Li2PtH2 in Immm, no. 71 by DFT-r2SCAN => V_zz at the Li nucleus -0.05 ×10²¹ V/m², quadrupole asymmetry parameter for lithium 0.66, magnitude of the Li quadrupole coupling constant 0.048 MHz, Li NQR frequency ν_NQR (highest line) 0.026 MHz, V_zz at the H nucleus 1.35 ×10²¹ V/m², quadrupole asymmetry parameter for hydrogen 0.03
CoNi3Pd4 in C2/m, no. 12 by DFT-r2SCAN => V_zz at the Co nucleus 3.11 ×10²¹ V/m², quadrupole asymmetry parameter for cobalt 0.19, magnitude of the Co quadrupole coupling constant 31.6 MHz, Co NQR frequency ν_NQR (highest line) 6.74 MHz
CdC10N2H8I2 in Cmmm, no. 65 by r²SCAN+rVV10 => V_zz at the N nucleus -6.73 ×10²¹ V/m², quadrupole asymmetry parameter for nitrogen 0.22, magnitude of the N quadrupole coupling constant 3.33 MHz, N NQR frequency ν_NQR (highest line) 2.68 MHz, V_zz at the Cd nucleus -8.98 ×10²¹ V/m², quadrupole asymmetry parameter for cadmium 0.11
C14H8I2 in C2/c by r²SCAN+rVV10 => V_zz at the I nucleus 111 ×10²¹ V/m², quadrupole asymmetry parameter for iodine 0.15, magnitude of the I quadrupole coupling constant 1853 MHz, I NQR frequency ν_NQR (highest line) 553 MHz
Mg6RhAg in I4/mmm by DFT-r2SCAN => V_zz at the Rh nucleus -1.68 ×10²¹ V/m², quadrupole asymmetry parameter for rhodium 0.00, V_zz at the Ag nucleus 6.95 ×10²¹ V/m², quadrupole asymmetry parameter for silver 0.00
K2Ac2RhO7 in R-3c, no. 167 by DFT-r2SCAN => V_zz at the K nucleus -3.96 ×10²¹ V/m², quadrupole asymmetry parameter for potassium 0.01, magnitude of the K quadrupole coupling constant 5.77 MHz, K NQR frequency ν_NQR (highest line) 2.89 MHz, V_zz at the Rh nucleus -1.10 ×10²¹ V/m², quadrupole asymmetry parameter for rhodium 0.16
SrZn2AlGe in I4mm, no. 107 by DFT-r2SCAN => V_zz at the Sr nucleus 2.07 ×10²¹ V/m², quadrupole asymmetry parameter for strontium 0.00, magnitude of the Sr quadrupole coupling constant 15.3 MHz, Sr NQR frequency ν_NQR (highest line) 2.55 MHz, V_zz at the Zn nucleus -3.64 ×10²¹ V/m², quadrupole asymmetry parameter for zinc 0.06
BaFeIrAs2 in I-4m2, no. 119 by DFT-r2SCAN => V_zz at the As nucleus 5.41 ×10²¹ V/m², quadrupole asymmetry parameter for arsenic 0.64, magnitude of the As quadrupole coupling constant 40.7 MHz, As NQR frequency ν_NQR (highest line) 21.7 MHz